First-principles data

amorphous GeO2, one triplet O2 molecule, at one cell's bottleneck, in a ring of 11 Ge and 11 O atoms, centred 1.84 Å from the nearest atom of the undisturbed glass, closest contact O to O 2.43 Å, at the transition state by r2SCAN+rVV10 (remark: a learned potential made the glass; the search can miss sites where the gas takes an electron or reacts; the barrier is only a lower bound for its path) -> harmonic wavenumber of the guest with the glass held still (highest mode) 1590 cm-1, harmonic wavenumber of the guest with the glass held still (2nd highest mode) 280 cm-1, harmonic wavenumber of the guest with the glass held still (3rd highest mode) 200 cm-1, harmonic wavenumber of the guest with the glass held still (4th highest mode) 150 cm-1, harmonic wavenumber of the guest with the glass held still (5th highest mode) 110 cm-1
GeS2 in the amorphous state, one CO2 molecule, at one cell's lowest site, centred 2.67 Å from the nearest atom of the undisturbed glass, closest contact O to Ge 2.52 Å, at rest by r2SCAN+rVV10 (remark: a learned potential made the glass) -> harmonic wavenumber of the guest with the glass held still (7th highest mode) 100 cm-1, harmonic wavenumber of the guest with the glass held still (8th highest mode) 80 cm-1, harmonic wavenumber of the guest with the glass held still (9th highest mode) 30 cm-1
amorphous GeSe2, one Cl2 molecule, at one cell's lowest site, centred 3.25 Å from the nearest atom of the undisturbed glass, closest contact Cl to Se 2.69 Å, at rest by r2SCAN+rVV10 (remark: a learned potential made the glass; for the intact gas, which may also react with the glass; the gas is partly an ion, which semilocal DFT favours) -> harmonic wavenumber of the guest with the glass held still (highest mode) 280 cm-1, harmonic wavenumber of the guest with the glass held still (2nd highest mode) 180 cm-1, harmonic wavenumber of the guest with the glass held still (3rd highest mode) 150 cm-1, harmonic wavenumber of the guest with the glass held still (4th highest mode) 80 cm-1, harmonic wavenumber of the guest with the glass held still (5th highest mode) 70 cm-1, harmonic wavenumber of the guest with the glass held still (6th highest mode) 50 cm-1
BPSG (Si28B6P4O75 model, Si:B:P = 14:3:2), one HF molecule, at one cell's bottleneck, in a ring of 7 Si, 1 B, 3 P and 11 O atoms, centred 2.33 Å from the nearest atom of the undisturbed glass, closest contact H to O 1.65 Å, at the transition state by r2SCAN+rVV10 (remark: the glass is a bond-switching model; for the intact gas, which may also react with the glass) -> harmonic wavenumber of the guest with the glass held still (highest mode) 3380 cm-1, harmonic wavenumber of the guest with the glass held still (2nd highest mode) 850 cm-1, harmonic wavenumber of the guest with the glass held still (3rd highest mode) 730 cm-1, harmonic wavenumber of the guest with the glass held still (4th highest mode) 250 cm-1, harmonic wavenumber of the guest with the glass held still (5th highest mode) 190 cm-1
amorphous LaAlO3, one H2O molecule, at one cell's lowest site, centred 2.4 Å from the nearest atom of the undisturbed glass, closest contact H to O 1.48 Å, at rest by r2SCAN+rVV10 (remark: a learned potential made the glass; for the intact gas, which may also react with the glass) -> harmonic wavenumber of the guest with the glass held still (highest mode) 3050 cm-1, harmonic wavenumber of the guest with the glass held still (2nd highest mode) 2300 cm-1, harmonic wavenumber of the guest with the glass held still (3rd highest mode) 1550 cm-1, harmonic wavenumber of the guest with the glass held still (4th highest mode) 1090 cm-1, harmonic wavenumber of the guest with the glass held still (5th highest mode) 980 cm-1, harmonic wavenumber of the guest with the glass held still (6th highest mode) 960 cm-1